Calculated properties

## Re8Ir8Cu7AgS32 (#121)
DFT-HSE06 results
modulus of elasticity in tension: 164 GPa
shear modulus G: 63 GPa
bulk modulus (K): 137 GPa

## cubic Laves phase Os2Ce
DFT-r2SCAN results
modulus of elasticity in tension: 69 GPa

## Cu2RhIrRe2S8 (I-42m)
DFT-HSE06 results
modulus of elasticity in tension: 164 GPa
shear modulus G: 63 GPa
bulk modulus (K): 136 GPa

## Si2B11P (#8)
DFT-r2SCAN results
modulus of elasticity in tension: 393 GPa